First-principles data

monoclinic Ag6PbSnGe6Si2P12 in Cm
functional: DFT (r2SCAN)
G: 38 GPa
Young's modulus of elasticity: 98 GPa

β-MgAgSb in P4/nmm
functional: DFT (r2SCAN)
magnetic moment: 0.00 Bohr magnetons per atom